DFT results

- tetragonal Bi16O25 in I-42m, tetragonal: DFT (r2SCAN) (remark: has imaginary modes; may be too low, without LO-TO splitting) phonon cut-off frequency ν_max 655 cm-1
- Bi2TeS2 in R3m: r2SCAN+rVV10 theoretical bandgap 0.9 eV
- tetragonal Be2GeN4Si in I-4, tetragonal: DFT (r2SCAN) heat capacity per unit mass at constant volume and 298 K 0.616 J/g·K
- rhombohedral Ag2C2O6Zn in R-3, rhombohedral: DFT (r2SCAN) electronic contribution to the dielectric constant 3.62, phonon contribution to the static permittivity 7.40, n 1.90, optical birefringence 0.247, sub-bandgap reflectance 0.097, electronic contribution to the polarizability 13.6 Å³ per formula unit
- monoclinic Sb2Sr in P2_1/m, monoclinic, holes: HSE06 + SOC thermopower S with 1e+18 carriers/cm³ at room temperature 120 μV K⁻¹, thermopower S with 1e+19 carriers/cm³ at room temperature 135 μV K⁻¹, thermopower S with 1e+20 carriers/cm³ at room temperature 62 μV K⁻¹, thermopower S with 1e+21 carriers/cm³ at room temperature 22 μV K⁻¹
- triclinic K4P2PdS8 in P-1, triclinic, electrons: r2SCAN + SOC (S²σ/τ)_max at room temperature 6.7 ×10¹⁰ W/(m K² s), (S²σ/τ)_max at T = 600 K 7.1 ×10¹⁰ W/(m K² s), (S²σ/τ)_max at T = 900 K 6.0 ×10¹⁰ W/(m K² s)
- orthorhombic O4SnSr2 in Cmce, orthorhombic, electrons: HSE06 + SOC thermopower S with 1e+18 carriers/cm³ at room temperature -370 μV K⁻¹, thermopower S with 1e+19 carriers/cm³ at room temperature -183 μV K⁻¹, thermopower S with 1e+20 carriers/cm³ at room temperature -54 μV K⁻¹
- Sr2YBiO6 in P21/c, at 600 K: DFT (r2SCAN) 50% thermal conductivity accumulation frequency at 100 nm grain size 62 cm-1, 90% thermal conductivity accumulation frequency at 100 nm grain size 195 cm-1
- triclinic BaF8MgZn2 in P-1, triclinic: DFT (r2SCAN) wavenumber of the most intense infrared band 408 cm-1, integrated molar absorption coefficient of the strongest IR band 520 km/mol, total IR intensity 2706 km/mol, highest longitudinal-optic (LO) polar mode frequency 554 cm-1
- ZnHfN2 in P3m1, at 300 K: DFT (r2SCAN) wavenumber below which vibrational modes carry 50% of the heat current 70 cm-1, wavenumber below which vibrational modes carry 90% of the heat current 167 cm-1
- antiperovskite BiNSr3: r2SCAN+rVV10 (remark: without LO-TO splitting) maximum zone-center phonon frequency (no LO-TO splitting) 242 cm-1
- monoclinic MgO6PtY2 in P2_1/c, monoclinic, electrons: HSE06 + SOC (S²σ/τ)_max at room temperature 13 ×10¹⁰ W/(m K² s), (S²σ/τ)_max at T = 600 K 24 ×10¹⁰ W/(m K² s), (S²σ/τ)_max at T = 900 K 27 ×10¹⁰ W/(m K² s)